Simulation summary

* Ga₂AlCrO₆ in R3: r2SCAN+U and HSE06 centre of the most intense infrared absorption band 526 cm-1, absolute infrared intensity of the most intense band 2540 km/mol, ΣI_IR 7870 km/mol, highest infrared-active longitudinal optical mode frequency 776 cm-1
* UO₂(O₂)·4H₂O in C2/c: r2SCAN+rVV10 and r2SCAN centre of the most intense infrared absorption band 3196 cm-1, absolute infrared intensity of the most intense band 5613 km/mol, ΣI_IR 20565 km/mol, highest infrared-active longitudinal optical mode frequency 3554 cm-1
* Sr₄GeP₄ in P4₂/nmc: r2SCAN+rVV10 and r2SCAN centre of the most intense infrared absorption band 312 cm-1, absolute infrared intensity of the most intense band 1381 km/mol, ΣI_IR 4568 km/mol, highest infrared-active longitudinal optical mode frequency 352 cm-1
* Zn₃GeTe₂F₆ in C2: r2SCAN meta-GGA centre of the most intense infrared absorption band 565 cm-1, absolute infrared intensity of the most intense band 649 km/mol, ΣI_IR 3364 km/mol, highest infrared-active longitudinal optical mode frequency 663 cm-1
* nickel stannate (NiSnO₃) in R-3: r2SCAN+U and HSE06 centre of the most intense infrared absorption band 457 cm-1, absolute infrared intensity of the most intense band 847 km/mol, ΣI_IR 3084 km/mol, highest infrared-active longitudinal optical mode frequency 665 cm-1
* La2MoTe3O12 in Pnma: r2SCAN meta-GGA centre of the most intense infrared absorption band 681 cm-1, absolute infrared intensity of the most intense band 2436 km/mol, ΣI_IR 13191 km/mol, highest infrared-active longitudinal optical mode frequency 921 cm-1
* CuMgMn₃O₈ in Cm: r2SCAN+U and HSE06 centre of the most intense infrared absorption band 440 cm-1, absolute infrared intensity of the most intense band 2940 km/mol, ΣI_IR 10777 km/mol, highest infrared-active longitudinal optical mode frequency 737 cm-1
* Sn₃GeS₄ in Pm: r2SCAN+rVV10 and r2SCAN centre of the most intense infrared absorption band 173 cm-1, absolute infrared intensity of the most intense band 1779 km/mol, ΣI_IR 5518 km/mol, highest infrared-active longitudinal optical mode frequency 314 cm-1
* Rb₂AgTaS₄ in Fddd: r2SCAN+rVV10 and r2SCAN centre of the most intense infrared absorption band 397 cm-1, absolute infrared intensity of the most intense band 395 km/mol, ΣI_IR 1100 km/mol, highest infrared-active longitudinal optical mode frequency 423 cm-1
* zinc-blende beryllium sulfide: r2SCAN meta-GGA centre of the most intense infrared absorption band 564 cm-1, absolute infrared intensity of the most intense band 1156 km/mol, ΣI_IR 1156 km/mol, highest infrared-active longitudinal optical mode frequency 674 cm-1
* Ca₂VWO₆ in P2₁/c: r2SCAN+U and HSE06 centre of the most intense infrared absorption band 589 cm-1, absolute infrared intensity of the most intense band 1555 km/mol, ΣI_IR 11065 km/mol, highest infrared-active longitudinal optical mode frequency 715 cm-1
* tungsten tetrachloride (WCl₄) in P-1: r2SCAN+U+rVV10 and HSE06 centre of the most intense infrared absorption band 354 cm-1, absolute infrared intensity of the most intense band 299 km/mol, ΣI_IR 726 km/mol, highest infrared-active longitudinal optical mode frequency 395 cm-1
* SrV₄O₁₀ in Cm: r2SCAN+U and HSE06 centre of the most intense infrared absorption band 486 cm-1, absolute infrared intensity of the most intense band 5487 km/mol, ΣI_IR 18272 km/mol, highest infrared-active longitudinal optical mode frequency 1043 cm-1
* copper niobate (CuNb₂O₆) in Pbcn: PBEsol+U centre of the most intense infrared absorption band 679 cm-1, absolute infrared intensity of the most intense band 1778 km/mol, ΣI_IR 12417 km/mol, highest infrared-active longitudinal optical mode frequency 901 cm-1
* barium metavanadate (BaV₂O₆) in C222: r2SCAN meta-GGA centre of the most intense infrared absorption band 705 cm-1, absolute infrared intensity of the most intense band 1887 km/mol, ΣI_IR 8498 km/mol, highest infrared-active longitudinal optical mode frequency 1031 cm-1
* Ti3TeO8 in P1: r2SCAN meta-GGA centre of the most intense infrared absorption band 669 cm-1, absolute infrared intensity of the most intense band 4768 km/mol, ΣI_IR 18235 km/mol, highest infrared-active longitudinal optical mode frequency 963 cm-1
* SrB₄S₇ in Pmn2₁: r2SCAN meta-GGA centre of the most intense infrared absorption band 661 cm-1, absolute infrared intensity of the most intense band 837 km/mol, ΣI_IR 4812 km/mol, highest infrared-active longitudinal optical mode frequency 783 cm-1
* CuBSe₂ in Pna2₁: r2SCAN meta-GGA centre of the most intense infrared absorption band 495 cm-1, absolute infrared intensity of the most intense band 212 km/mol, ΣI_IR 779 km/mol, highest infrared-active longitudinal optical mode frequency 629 cm-1
* Sr₂MgBiP in Cmc2₁: r2SCAN+rVV10 and r2SCAN centre of the most intense infrared absorption band 194 cm-1, absolute infrared intensity of the most intense band 436 km/mol, ΣI_IR 1906 km/mol, highest infrared-active longitudinal optical mode frequency 298 cm-1
* paralaurionite (lead hydroxychloride): r2SCAN+rVV10 and r2SCAN centre of the most intense infrared absorption band 613 cm-1, absolute infrared intensity of the most intense band 334 km/mol, ΣI_IR 1679 km/mol, highest infrared-active longitudinal optical mode frequency 3726 cm-1
* LiBaH3 in Pm-3m: r2SCAN meta-GGA centre of the most intense infrared absorption band 591 cm-1, absolute infrared intensity of the most intense band 10490 km/mol, ΣI_IR 10906 km/mol, highest infrared-active longitudinal optical mode frequency 992 cm-1
* sodium orthoantimonate (Na₃SbO₄) in P2/c: r2SCAN meta-GGA centre of the most intense infrared absorption band 352 cm-1, absolute infrared intensity of the most intense band 755 km/mol, ΣI_IR 3364 km/mol, highest infrared-active longitudinal optical mode frequency 682 cm-1
* Cs₃AlO₃ in P2₁/c: r2SCAN meta-GGA centre of the most intense infrared absorption band 735 cm-1, absolute infrared intensity of the most intense band 656 km/mol, ΣI_IR 3032 km/mol, highest infrared-active longitudinal optical mode frequency 781 cm-1
* BiZn₂SbO₆ in R3: r2SCAN meta-GGA centre of the most intense infrared absorption band 416 cm-1, absolute infrared intensity of the most intense band 3247 km/mol, ΣI_IR 8147 km/mol, highest infrared-active longitudinal optical mode frequency 683 cm-1